Computed values

When the reaction Si-O + NH3 → Si-NH2 + H-O of one molecule with one Si-O bond in glassy CaMgSi₂O₆ (at one 1.7 Å bond picked for a low transition state, with the attacked Si bonded to 5 O, and the leaving O to 2 Si at an angle of 126° to the bond) is calculated with r2SCAN+rVV10 (remark: this method missed its lab check on reaction energies; a learned potential made the glass; other bonds change too; the search is unsure in glasses with a metal), the E(product) − E(empty glass) − E(free molecule) is -0.12 eV.

We ran r2SCAN+rVV10 on the etch step (*Si)2SiF2 + Br2(g) → (*Si)SiBrF2 + *SiBr (Br2 breaking the Si-Si back bond; once the site has reacted with 1 F2) on Si(111), with one F on each top Si atom (1.15 nm² cell) (remark: not checked against measurements; an adsorbed atom starts beneath the surface; other bonds change too) and found that its product energy relative to the separated reactants is -1.20 eV and its energy change on forming the product from the separated reactants at the most favourable site identified is -1.33 eV.

When the etch step *NH2 + *NH → *N + NH3(g) (NH3 forming from NH2 and a neighbouring NH; once the site has reacted with 3 HCl) on bare cubic TaN(100), distorted (1.54 nm² cell) is calculated with r2SCAN+rVV10 (remark: not checked against measurements; other bonds change too; the ideal slab's distortion is peculiar to this cell; the initial surface may have a lower form; the reference surface relaxed to a lower form), the reaction energy to the separated products is 1.70 eV and the surface reaction energy before product desorption is -0.35 eV.

When the reaction Nb-O + HBr → Nb-Br + H-O of one molecule with one Nb-O bond in amorphous Nb2O5 (at one 1.91 Å bond picked as typical, with the attacked Nb bonded to 5 O, and the leaving O to 2 Nb at an angle of 151° to the bond) is calculated with r2SCAN+rVV10 (remark: this method missed its lab check on reaction energies; a learned potential made the glass; other bonds change too; the search is unsure in glasses with a metal; the molecule splits at another bond first; the attacked bond doesn't fully break), the E(product) − E(empty glass) − E(free molecule) is -0.11 eV.

When the reaction tmeda* → CH3N(CH2)CH2CH2N(CH3)CH3* + H* on Al-terminated NiAl(100) (tmeda: tetramethylethylenediamine) is calculated with r2SCAN+rVV10//rev-vdW-DF2 (remark: not checked against measurements), the surface reaction energy ΔE, each adsorbate in its own cell is -0.70 eV.

When the surface reaction CH₃CH₂I_ads → CH₃CHI_ads + H_ads on Mo(110) with 3.6 × 10¹⁴ cm⁻² of preadsorbed PF₃ (1.12 nm² cell) is calculated with optB88-vdW//rev-vdW-DF2 (remark: not checked against measurements), the surface reaction energy ΔE, each adsorbate in its own cell is 1.78 eV.

We ran r2SCAN+rVV10//rev-vdW-DF2 on the reaction Ni(CO)* → Ni* + CO* on Ni/Si-terminated NiSi(010) (axes b < a < c) (remark: this method puts whole depositions too far uphill) and found that its surface reaction energy ΔE, each adsorbate in its own cell is 0.52 eV.

We ran r2SCAN+rVV10//rev-vdW-DF2 on breakdown of CHC(CF₃)(O)O already adsorbed on iridium (100) into CF₃C(O)O* and CH* (remark: not checked against measurements) and found that its surface reaction energy ΔE, each adsorbate in its own cell is -1.23 eV.

We ran optB88-vdW//rev-vdW-DF2 on the reaction AlCpI* → Al(Cp)* + I* on Al-terminated Ni2Al3(10-11) (remark: this method puts whole depositions too far uphill) and found that its surface reaction energy ΔE, each adsorbate in its own cell is -0.18 eV.

When the etch step *Al + *NH2 + HCl(g) → *Al-Cl + NH3(g) (HCl turning NH2 into NH3; once the site has reacted with 1 HCl) on NH₂- and H-covered (10-10) face of AlN (one NH₂ on each topmost aluminum, one H on each topmost nitrogen) (0.93 nm² cell) is calculated with HSE06-D3(BJ)//r2SCAN+rVV10 (remark: not checked against measurements; other bonds change too), the overall reaction energy at the best site identified (reactants and products both separated) is -0.10 eV.

We ran RPBE//rev-vdW-DF2 on the decomposition of MoBr₂* into MoBr* and Br* over the Mo/Si-terminated (110) facet of MoSi₂ in its tetragonal phase (remark: this method puts whole depositions too far uphill) and found that its surface reaction energy ΔE, each adsorbate in its own cell is 0.33 eV.

When the reaction P=O + H2 → P(H)-OH of one molecule with one P=O bond in amorphous Si₂₈B₆P₄O₇₅ (BPSG, 3 B : 2 P : 14 Si) (mean over 3 typical bonds) is calculated with PBE0-D3(BJ) on r2SCAN+rVV10 geometries (remark: the same calculation in r2SCAN+rVV10 missed its lab check on reaction energies; the glass is a bond-switching model), the E(product) − E(empty glass) − E(free molecule) is 0.58 eV.

When the reaction Si-O + HCl → Si-Cl + H-O of one molecule with one Si-O bond in amorphous SiOₓ with x = 1.75 (modelled as Si40O70) (at one 1.62 Å bond picked as typical, with the attacked Si bonded to 3 O and 1 Si, and the leaving O to 2 Si at an angle of 156° to the bond) is calculated with r2SCAN on r2SCAN+rVV10 geometries (remark: the same calculation in r2SCAN+rVV10 missed its lab check on reaction energies; the glass is a bond-switching model), the E(product) − E(empty glass) − E(free molecule) is 1.26 eV.

We ran optB88-vdW//rev-vdW-DF2 on SiF₄* → SiF₃* + F* on a RuSi(110) slab (CsCl type, Ru/Si-terminated) with a preadsorbed Cl coverage of 3.1 nm⁻² (0.97 nm² cell) (remark: not checked against measurements) and found that its surface reaction energy ΔE, each adsorbate in its own cell is -0.46 eV.

We ran r2SCAN+rVV10//rev-vdW-DF2 on dissociation of adsorbed C₂H₅ into adsorbed CH₃ and CH₂ on the Al-terminated (110) surface of D0₂₃ ZrAl₃ (remark: not checked against measurements) and found that its surface reaction energy ΔE, each adsorbate in its own cell is -0.35 eV.

When the reaction Ge-Se + HF → Ge-F + H-Se of one molecule with one Ge-Se bond in glassy GeSe₂ (at one 2.56 Å bond picked for a low transition state, with the attacked Ge bonded to 2 Se, and the leaving Se to 2 Ge at an angle of 111° to the bond) is calculated with PBE0-D3(BJ) on r2SCAN+rVV10 geometries (remark: the same calculation in r2SCAN+rVV10 missed its lab check on reaction energies; a learned potential made the glass), the E(product) − E(empty glass) − E(free molecule) is -0.13 eV.

We ran optB88-vdW//rev-vdW-DF2 on the elementary step H₂O* → OH* + H* on F-covered Rh(111) with 11.9 preadsorbed F atoms per nm² (1.01 nm² cell) (remark: not checked against measurements) and found that its surface reaction energy ΔE, each adsorbate in its own cell is 2.04 eV.

We ran HSE06-D3(BJ)//r2SCAN+rVV10 on the ligand transfer O* + SiF4 → O-SiF3* + F*, which hands F to a top Mg atom (originally bonded to 5 O) on clean MgO(100) surface (1.41 nm² cell) (remark: not checked against measurements; includes a rearrangement of the surface) and found that its reaction energy relative to the separated reactants is 0.04 eV.

When the reaction HfCpCl3* + Si* → HfCpCl2* + SiCl* on Si-terminated HfSi(210) (axes b < c < a) is calculated with RPBE//rev-vdW-DF2 (remark: this method puts whole depositions too far uphill), the surface reaction energy ΔE, each adsorbate in its own cell is -0.06 eV.

We ran rev-vdW-DF2 on the reaction C6H6* → cyclo[CCHCHCHCHCH]* + H* on Si-terminated tetragonal WSi2(112) precovered with 14.5 Si per nm² (1.24 nm² cell) (remark: not checked against measurements; the layer rearranges into a lower form than its reference; an adsorbed state may be short-lived; the surface itself rearranges; the search may have missed a lower arrangement of the layer) and found that its surface reaction energy ΔE, each adsorbate in its own cell is -0.57 eV.

We ran HSE06-D3(BJ)//r2SCAN+rVV10 on the reaction CH3* + H* → CH4(g) (recombinative desorption) at two top atoms that face each other across a trough (In-CH3 and N-H) on otherwise adsorbate-free InN(10-10) surface (1.61 nm² cell) (remark: not checked against measurements) and found that its reaction energy to the separated products is 1.31 eV, its ΔE_rxn (adsorbed products, before desorption) is 1.02 eV and its desorption energy of the gaseous product is 0.29 eV.

When the reaction CH2C(CH)CH2* → CH2C(C)CH2* + H* on Al/Ru-terminated RuAl(110) is calculated with RPBE//rev-vdW-DF2 (remark: not checked against measurements), the surface reaction energy ΔE, each adsorbate in its own cell is 0.00 eV.

We ran r2SCAN+rVV10//rev-vdW-DF2 on Si₂H₆* dissociation to 2 SiH₃* on Mo₃Si(110) (Si-terminated) with a preadsorbed CO coverage of 3.0 nm⁻² (1.35 nm² cell) (remark: not checked against measurements; an adsorbate has partly split) and found that its surface reaction energy ΔE, each adsorbate in its own cell is -0.84 eV.

We ran rev-vdW-DF2 on the reaction Ni(CH3CH(CH3)NCHCHNC(CH3)CH3)* → Ni* + CH3CH(CH3)NCHCHNC(CH3)CH3* on Ni(111) (remark: this method puts whole depositions too far uphill) and found that its surface reaction energy ΔE, each adsorbate in its own cell is 0.25 eV.